First-principles data

Compound, Symmetry, Case, Theory, Remark, ΔE_sub [eV]
Ba2ZnO2Cl2, C2/m, "Cd substituting for Zn, 1 in 6", SevenNet-0+D3(BJ) (machine-learned potential), -, 0.8
barium iridium oxide Ba2IrO4, "I4/mmm, tetragonal", "Sn on the Ir site, 1 in 5", DFT (PBEsol), -, -3.1
uranium silicide USi3, "Pm-3m, cubic", "Sr on the U site, 1 in 8", DFT (PBEsol), doubtful, 2.5
CoNi3GeSi3, "Pmm2, orthorhombic", "Au on the Ni site (10-fold site), 1 in 12", r2SCAN+rVV10, -, 1.7
scandium carbide Sc4C3, "I-43d, cubic", "Rh on the Sc site, 1 in 16", PET-OMat-S (machine-learned potential), -, 2.2
Cd5Hg3Se6Te2, "P1, triclinic", "Bi on the Te site (next to 2 Cd and 2 Hg), 1 in 4", DFT (r2SCAN), doubtful, 1.7
rubidium gallium chromium oxide RbGaCr2O8, "C2/m, monoclinic", "K on the Rb site, 1 in 4", DFT (PBEsol), -, 0.1
calcium yttrium selenide Ca6YSe8, "I4/mmm, tetragonal", "Ta on the Ca site, 1 in 12", r2SCAN+SOC, doubtful: it includes the strain energy of another functional's geometry, 2.3
HfSTe, P-3m1, "Bi substituting for Te, 1 in 8", rVV10, doubtful, 1.4
MgSiO3 post-perovskite, -, "Ge on the Mg site, 1 in 6", DFT (PBEsol), -, 4.7
sodium calcium vanadium oxide NaCaVO4, "Cmcm, orthorhombic", "Nb on the vanadium site, 1 in 4", DFT (PBEsol), -, -0.1
Rh-Pd compound RhPd7, "Fm-3m, cubic", "Pt on the Rh site, 1 in 4", MACE-MPA-0 (machine-learned potential), -, -0.4